First-principles data

- MnNi7 in Fm-3m: DFT (r2SCAN) average volume per atom 10.8 Å3/atom
- ScTa2CN2 in R-3m, no. 166: revTPSS average volume per atom 10.8 Å3/atom
- PbBi(OH)Te2·2H2O in Cm, no. 8: optB86b-vdW average volume per atom 17.9 Å3/atom
- Cu2AuVSe4 in P31, no. 144: DFT (r2SCAN) average volume per atom 23.4 Å3/atom